compound & space group & functional & remark & result \\
\hline
AlGaS₄Zn & I-4 & r²SCAN & - & highest linear electro-optical (Pockels) coefficient 2.34 pm/V; largest EO figure of merit n³r 26.9 pm/V; maximum n³r/ε with ε along the applied field 3.39 pm/V \\
SeS₂ (selenium disulfide) & C2 & r2SCAN and r2SCAN+rVV10 & signs depend on the cell's orientation & electronic contribution to the electro-optic coefficient r22 12.3 pm/V; electronic contribution to the electro-optic coefficient r12 -8.17 pm/V; electronic contribution to the electro-optic coefficient r61 -6.80 pm/V; electronic contribution to the electro-optic coefficient r43 1.16 pm/V; electronic contribution to the electro-optic coefficient r63 0.42 pm/V; electronic contribution to the electro-optic coefficient r32 0.69 pm/V \\